Calculations on ZrTa7 (P4/mmm) with PET-OMat-S (machine-learned potential) yield a heat of formation of 0.06 eV atom⁻¹.
Calculations on V7Pt (I4/mmm) with MS1 yield a heat of formation of -0.31 eV atom⁻¹.
With N12, we obtain for Sc3Zr3Ru3CuPt2 (Imm2) a heat of formation of -0.67 eV atom⁻¹.
Calculations on Tl3VSeS3 (R3m) with DFT-HSE06 yield a heat of formation of -0.65 eV atom⁻¹.
With mBEEF, we obtain for BaSrZnSeO6 (F-43m) a heat of formation of -1.97 eV atom⁻¹.
Calculations on SrMgAuSiGe (C2221) with PET-OMat-S (machine-learned potential) yield a heat of formation of -0.51 eV atom⁻¹.
With TM, we obtain for Y2La4Pd3Pt3 (I4/mmm) (remark: doubtful: it includes the strain energy of another functional's geometry) a heat of formation of -0.82 eV atom⁻¹.
With DFT-HSE06, we obtain for LaPdZnGe2 (I-4m2) (remark: doubtful: it includes the strain energy of another functional's geometry) a heat of formation of -0.84 eV atom⁻¹.
With MACE-MPA-0 (machine-learned potential), we obtain for ordered Mg0.2Zn0.8Se0.2Te0.8 (Imm2) a heat of formation of -0.60 eV atom⁻¹.
With PBEsol+D3(BJ), we obtain for ordered Cd0.5Hg0.5S0.75Te0.25 (Pm) a heat of formation of -0.38 eV atom⁻¹.
With SevenNet-0 (machine-learned potential), we obtain for Ta4FeCo (I422) a heat of formation of -0.27 eV atom⁻¹.
Calculations on CaAsS3 (R-3) with SG4 (remark: doubtful: it includes the strain energy of another functional's geometry) yield a heat of formation of -0.77 eV atom⁻¹.